First-principles data

ωB97M-V/C-PCM//B3LYP-D4 run on the aqueous cleavage of the Si-C bond of SiF3-CH(SiH3)2 (a cluster model of SiC or SiCO) by OH⁻, 3 further explicit waters, etchant at 1 mol/L, associative path (remark: this method missed its lab check; the change with temperature is unreliable) finished: per-bond log10 TST rate (rate in s⁻¹) for 1 M etchant at T = 80 °C = -4.8
LC-ωPBE-D3(BJ)/SMD//B3LYP-D4 run on aqueous cleavage of the B-N bond of B(OH)2-NHBH2 (a cluster model of boron nitride) by HF2⁻, 3 added explicit waters, c(etchant) = 1 mol/L, along the associative path (remark: this method missed its lab check; the change with temperature is unreliable) finished: per-bond log10 TST rate (rate in s⁻¹) for 1 M etchant at T = 80 °C = 1.5
PBE0-D3(BJ)/SMD//B3LYP-D4 run on aqueous cleavage of the Si-O bond of Si(OH)-O at a corner of the cage Si4O6, whose other corners bear H (a cluster model of SiO2) by water, associative mechanism, in pure water, 3 extra water molecules treated explicitly (remark: this method missed its lab check; the change with temperature is unreliable) finished: log10 of the per-bond transition state theory rate in s⁻¹ at 80 °C in pure H2O = 2.8, log10 of the per-bond transition state theory rate in s⁻¹ at 160 °C in pure H2O = 2.9
DLPNO-CCSD(T)/CBS//B3LYP-D4 plus ωB97M-V/SMD solvation run on aqueous oxidation of the Si-C bond of SiF3-CH3 (a cluster model of a low-k organosilicate) by HO2⁻, multistep oxidation in 1 M etchant with 3 extra explicit solvent waters (remark: this method missed its lab check; the change with temperature is unreliable; B3LYP-D4 and ωB97M-V disagree, so the saddle may be misplaced) finished: per-bond log10 TST rate (rate in s⁻¹) for 1 M etchant at T = 80 °C = -1.5
PBE0-D3(BJ)/SMD//B3LYP-D4 run on gallium silicate model compound Si(OH)3-OGa(OH)2(H2O) undergoing neutral Si–O hydrolysis in aqueous medium, associative mechanism, in pure water, 3 extra water molecules treated explicitly (remark: this method missed its lab check; the change with temperature is unreliable; the metal has fewer neighbors than in many solids, so may react far more easily than its film; the metal may hold too few waters; forms with a further bridge, which can be much lower, were left out) finished: log10 of the per-bond transition state theory rate in s⁻¹ at 80 °C in pure H2O = 0.8, log10 of the per-bond transition state theory rate in s⁻¹ at 160 °C in pure H2O = 2.7
LC-ωPBE-D3(BJ)/SMD//B3LYP-D4 run on the aqueous cleavage of the Si-N bond of Si(NHSiH3)2(OH)-NHSiH3 (a cluster model of silicon nitride) by NH3, 3 further explicit waters, etchant at 1 mol/L, associative path (remark: this method missed its lab check; the change with temperature is unreliable; ωB97M-V's Si-N barriers are far below those from measured etch rates) finished: per-bond log10 TST rate (rate in s⁻¹) for 1 M etchant at T = 80 °C = -1.8
PBE0-D3(BJ)/SMD//B3LYP-D4 run on Si-Ge bond breaking by HF2⁻(aq) in SiGe modeled as a SiH2(OH)-Ge(SiH3)3 cluster, 3 added explicit waters, c(etchant) = 1 mol/L, along the associative path (remark: this method missed its lab check; the change with temperature is unreliable; rough, as its top isn't a saddle; ωB97M-V's barriers for Ge and SiGe are far above those from measured etch rates) finished: per-bond log10 TST rate (rate in s⁻¹) for 1 M etchant at T = 80 °C = 1.5
PBE0-D3(BJ)/SMD//B3LYP-D4 run on H3O⁺-mediated Sc–O bond hydrolysis in ScF2(H2O)–OSc(OH)2(H2O) (Sc2O3 cluster model) in aqueous solution, 3 additional explicit water molecules, 1 M etchant, hydrolysis (remark: this method missed its lab check; the change with temperature is unreliable; the metal has fewer neighbors than in many solids, so may react far more easily than its film; the metal may hold too few waters; ωB97M-V's barriers on metals are below measured ones; forms with a further bridge, which can be much lower, were left out) finished: per-bond log10 TST rate (rate in s⁻¹) for 1 M etchant at T = 80 °C = 6.0, per-bond log10 TST rate (rate in s⁻¹) for 1 M etchant at T = 160 °C = 6.9
PBE0-D3(BJ)/SMD//B3LYP-D4 run on aqueous cleavage of the Ge-Cl bond of Ge(OH)3-Cl by HF with H3O⁺, 3 additional explicit water molecules, 1 M preassociated etchant, associative pathway (remark: this method missed its lab check; the change with temperature is unreliable) finished: log10 of the reaction rate per bond in 1/s from the Eyring equation at 80 °C with the preassociated etchant complex at 1 M = 4.3
LC-ωPBE-D3(BJ)/SMD//B3LYP-D4 run on aqueous Si-Si cleavage reaction between HF and the SiH2(OH)-SiH(SiH3)2 cluster model of silicon, 3 added explicit waters, c(etchant) = 1 mol/L, along the associative path (remark: this method missed its lab check; the change with temperature is unreliable) finished: per-bond log10 TST rate (rate in s⁻¹) for 1 M etchant at T = 80 °C = -1.7
ωB97M-V/C-PCM//B3LYP-D4 run on H3PO4-assisted hydrolysis of the Si–N bond in the silicon nitride cluster model Si(NH2)3-NHSiH3 in aqueous solution, 3 added explicit waters, c(etchant) = 1 mol/L, along the associative path (remark: this method missed its lab check; the change with temperature is unreliable; probably overstates the barrier, as another protonated group would leave first; ωB97M-V's Si-N barriers are far below those from measured etch rates) finished: per-bond log10 TST rate (rate in s⁻¹) for 1 M etchant at T = 80 °C = 1.9, per-bond log10 TST rate (rate in s⁻¹) for 1 M etchant at T = 160 °C = 3.8
ωB97M-V/C-PCM//B3LYP-D4 run on Ga-O bond breaking by HF2⁻(aq) in Ga2O3 modeled as a Ga(OH)2(H2O)-OGa(OH)2(H2O) cluster, 3 additional explicit H₂O, etchant at 1 mol L⁻¹, path starting with binding of the new group at the metal center (remark: this method missed its lab check; the change with temperature is unreliable; rough, as its top isn't a saddle; the metal has fewer neighbors than in many solids, so may react far more easily than its film; the metal may hold too few waters; ωB97M-V's barriers on metals are below measured ones; forms with a further bridge, which can be much lower, were left out) finished: per-bond log10 TST rate (rate in s⁻¹) for 1 M etchant at T = 80 °C = 9.2
PBE0-D3(BJ)/SMD//B3LYP-D4 run on F⁻-induced Ga–N bond scission in the GaN model cluster Ga(OH)2(H2O)-NHGa(OH)2(H2O) in water, 3 additional explicit H₂O, etchant at 1 mol L⁻¹, path starting with binding of the new group at the metal center (remark: this method missed its lab check; the change with temperature is unreliable; the metal has fewer neighbors than in many solids, so may react far more easily than its film; the metal may hold too few waters; ωB97M-V's barriers on metals are below measured ones; forms with a further bridge, which can be much lower, were left out) finished: per-bond log10 TST rate (rate in s⁻¹) for 1 M etchant at T = 80 °C = 4.8
r2SCAN-D4/SMD//B3LYP-D4 run on the aqueous cleavage of the Ge-Si bond of GeH2(SiH3)-SiH3 (a cluster model of SiGe) by water (helped by NH3), 3 further explicit waters, etchant at 1 mol/L, direct path with no adduct (remark: this method missed its lab check; the change with temperature is unreliable; ωB97M-V's barriers for Ge and SiGe are far above those from measured etch rates) finished: per-bond log10 TST rate (rate in s⁻¹) for 1 M etchant at T = 80 °C = -11.4
r2SCAN-D4/SMD//B3LYP-D4 run on the aqueous cleavage of the Ge-Ge bond of Ge(GeH3)3-GeH3 (a cluster model of germanium) by HF2⁻, 3 further explicit waters, etchant at 1 mol/L, direct path with no adduct (remark: this method missed its lab check; the change with temperature is unreliable; ωB97M-V's barriers for Ge and SiGe are far above those from measured etch rates) finished: per-bond log10 TST rate (rate in s⁻¹) for 1 M etchant at T = 80 °C = -13.4
LC-ωPBE-D3(BJ)/SMD//B3LYP-D4 run on Mo-O bond breaking by H2PO4⁻(aq) in MoO3 modeled as a MoO2(OH)-OMoO2OH cluster, 3 additional explicit H₂O, etchant at 1 mol L⁻¹, path starting with binding of the new group at the metal center (remark: this method missed its lab check; the change with temperature is unreliable; the vibrations don't confirm a saddle; the metal has fewer neighbors than in many solids, so may react far more easily than its film; the metal may hold too few waters; ωB97M-V's barriers on metals are below measured ones; forms with a further bridge, which can be much lower, were left out) finished: per-bond log10 TST rate (rate in s⁻¹) for 1 M etchant at T = 80 °C = 7.9, per-bond log10 TST rate (rate in s⁻¹) for 1 M etchant at T = 160 °C = 8.8
DLPNO-CCSD(T)/CBS//B3LYP-D4 plus ωB97M-V/SMD solvation run on the aqueous cleavage of the Si-Cl bond of SiCl2(OH)-Cl by F⁻, 3 further explicit waters, etchant at 1 mol/L, associative path (remark: this method missed its lab check; the change with temperature is unreliable) finished: per-bond log10 TST rate (rate in s⁻¹) for 1 M etchant at T = 80 °C = 5.4
r2SCAN-D4/SMD//B3LYP-D4 run on aqueous cleavage of the Al-F bond of [AlF(H2O)4-F]⁺ by F⁻, 3 additional explicit H₂O, etchant at 1 mol L⁻¹, path starting with binding of the new group at the metal center (remark: this method missed its lab check; the change with temperature is unreliable; ωB97M-V's barriers on metals are below measured ones) finished: per-bond log10 TST rate (rate in s⁻¹) for 1 M etchant at T = 80 °C = 4.1
LC-ωPBE-D3(BJ)/SMD//B3LYP-D4 run on the aqueous cleavage of the Si-O bond of Si(OH)3-OSiH3 (a cluster model of SiO2) by F⁻, 3 further explicit waters, etchant at 1 mol/L, associative path (remark: this method missed its lab check; the change with temperature is unreliable) finished: per-bond log10 TST rate (rate in s⁻¹) for 1 M etchant at T = 80 °C = 1.0
LC-ωPBE-D3(BJ)/SMD//B3LYP-D4 run on aqueous cleavage of the Hf-O bond of Hf(OH)3-OAl(OH)2(H2O) (a cluster model of doped or mixed HfO2) by F⁻, 3 additional explicit H₂O, etchant at 1 mol L⁻¹, path starting with binding of the new group at the metal center (remark: this method missed its lab check; the change with temperature is unreliable; the metal has fewer neighbors than in many solids, so may react far more easily than its film; the metal may hold too few waters; ωB97M-V's barriers on metals are below measured ones; forms with a further bridge, which can be much lower, were left out) finished: per-bond log10 TST rate (rate in s⁻¹) for 1 M etchant at T = 80 °C = 4.3
LC-ωPBE-D3(BJ)/SMD//B3LYP-D4 run on aqueous cleavage of the Sc-N bond of Sc(OH)2(H2O)-NHSc(OH)2(H2O) (a cluster model of ScN) by H2O2 (keeping its O-O bond), 3 additional explicit H₂O, etchant at 1 mol L⁻¹, path starting with binding of the new group at the metal center (remark: this method missed its lab check; the change with temperature is unreliable; the metal has fewer neighbors than in many solids, so may react far more easily than its film; the metal may hold too few waters; ωB97M-V's barriers on metals are below measured ones; forms with a further bridge, which can be much lower, were left out) finished: per-bond log10 TST rate (rate in s⁻¹) for 1 M etchant at T = 80 °C = 4.1
LC-ωPBE-D3(BJ)/SMD//B3LYP-D4 run on breaking of the Si-N bond of the SiN_x model cluster Si(NH2)3-NHSiH3 by the H3PO4/H3O⁺ pair in water, 3 additional explicit water molecules, 1 M preassociated etchant, associative pathway (remark: this method missed its lab check; the change with temperature is unreliable; probably overstates the barrier, as another protonated group would leave first; ωB97M-V's Si-N barriers are far below those from measured etch rates) finished: log10 of the reaction rate per bond in 1/s from the Eyring equation at 80 °C with the preassociated etchant complex at 1 M = 5.4, log10 of the reaction rate per bond in 1/s from the Eyring equation at 160 °C with the preassociated etchant complex at 1 M = 6.9
r2SCAN-D4/SMD//B3LYP-D4 run on wet-etch step in which HF and H3O⁺ in water jointly break the Sc-O bond of the Sc2O3 cluster model ScF2(H2O)-OSc(OH)2(H2O), via initial addition of the incoming ligand to the metal, 1 M etchant as a preformed complex, 3 added explicit waters (remark: this method missed its lab check; the change with temperature is unreliable; the metal has fewer neighbors than in many solids, so may react far more easily than its film; the metal may hold too few waters; ωB97M-V's barriers on metals are below measured ones; forms with a further bridge, which can be much lower, were left out) finished: log10 of the reaction rate per bond in 1/s from the Eyring equation at 80 °C with the preassociated etchant complex at 1 M = 6.3
ωB97M-V/C-PCM//B3LYP-D4 run on the aqueous cleavage of the Si-C bond of Si(OH)3-CH=CH2 (a cluster model of a low-k film, as made or after a plasma) by OH⁻, 3 further explicit waters, etchant at 1 mol/L, associative path (remark: this method missed its lab check; the change with temperature is unreliable; B3LYP-D4 and ωB97M-V disagree, so the saddle may be misplaced) finished: per-bond log10 TST rate (rate in s⁻¹) for 1 M etchant at T = 80 °C = -2.2
r2SCAN-D4/SMD//B3LYP-D4 run on aqueous-phase Ge–H bond breaking by F⁻ attack on a Ge(GeH3)2F–H cluster representing germanium, 3 added explicit waters, c(etchant) = 1 mol/L, along the associative path (remark: this method missed its lab check; the change with temperature is unreliable; ωB97M-V's barriers for Ge and SiGe are far above those from measured etch rates) finished: per-bond log10 TST rate (rate in s⁻¹) for 1 M etchant at T = 80 °C = -8.7
ωB97M-V/C-PCM//B3LYP-D4 run on hydrolysis of the V–O bond in the V2O5 cluster model VO(OH)2-OVO(OH)2 by H2O in aqueous solution, microsolvated by 3 additional waters, hydrolysis in pure water (remark: this method missed its lab check; the change with temperature is unreliable; the metal has fewer neighbors than in many solids, so may react far more easily than its film; the metal may hold too few waters; ωB97M-V's barriers on metals are below measured ones; forms with a further bridge, which can be much lower, were left out) finished: log10 of the per-bond transition state theory rate in s⁻¹ at 80 °C in pure H2O = -2.0, log10 of the per-bond transition state theory rate in s⁻¹ at 160 °C in pure H2O = -1.3
ωB97M-V/C-PCM//B3LYP-D4 run on aqueous oxidation of the Si-H bond of Si(SiH3)(NH2)(OH)-H (a cluster model of silicon with nitrogen) by H2O2, multistep oxidation in 1 M etchant with 3 extra explicit solvent waters (remark: this method missed its lab check; the change with temperature is unreliable; probably overstates the barrier, as another protonated group would leave first; probably too high, as this functional overestimates saddles with a long O-O bond) finished: per-bond log10 TST rate (rate in s⁻¹) for 1 M etchant at T = 80 °C = -0.8
LC-ωPBE-D3(BJ)/SMD//B3LYP-D4 run on the aqueous cleavage of the B-O bond of [B(OH)F2-OSiH3]⁻ (a cluster model of borosilicate glass) by OH⁻, 3 further explicit waters, etchant at 1 mol/L, dissociative path (remark: this method missed its lab check; the change with temperature is unreliable; continuum solvation is poor at so high a charge) finished: per-bond log10 TST rate (rate in s⁻¹) for 1 M etchant at T = 80 °C = -4.1
r2SCAN-D4/SMD//B3LYP-D4 run on the aqueous cleavage of the P-O bond of PO(OH)2-OPO(OH)2 (a cluster model of phosphosilicate glass) by F⁻, 3 further explicit waters, etchant at 1 mol/L, associative path (remark: this method missed its lab check; the change with temperature is unreliable) finished: per-bond log10 TST rate (rate in s⁻¹) for 1 M etchant at T = 80 °C = 0.0
ωB97M-V/C-PCM//B3LYP-D4 run on breaking of the Si-N bond by F⁻(aq) in silicon nitride modeled as the cluster Si(NH2)3-NH2, 3 added explicit waters, c(etchant) = 1 mol/L, along the associative path (remark: this method missed its lab check; the change with temperature is unreliable; ωB97M-V's Si-N barriers are far below those from measured etch rates) finished: per-bond log10 TST rate (rate in s⁻¹) for 1 M etchant at T = 80 °C = -0.2
r2SCAN-D4/SMD//B3LYP-D4 run on aqueous cleavage of the Si-O bond of Si(OH)2-O in the ring Si(OH)2O(Si(OH)2O)2 (a cluster model of strained SiO2) by F⁻, 3 added explicit waters, c(etchant) = 1 mol/L, along the associative path (remark: this method missed its lab check; the change with temperature is unreliable) finished: per-bond log10 TST rate (rate in s⁻¹) for 1 M etchant at T = 80 °C = 4.9
r2SCAN-D4/SMD//B3LYP-D4 run on H2SO4-facilitated water attack on cluster-modeled SiO2 (Si(OH)3-OSiH3) with Si-O bond rupture in an aqueous medium, 3 additional explicit water molecules, 1 M preassociated etchant, associative pathway (remark: this method missed its lab check; the change with temperature is unreliable) finished: log10 of the reaction rate per bond in 1/s from the Eyring equation at 80 °C with the preassociated etchant complex at 1 M = 0.9, log10 of the reaction rate per bond in 1/s from the Eyring equation at 160 °C with the preassociated etchant complex at 1 M = 1.3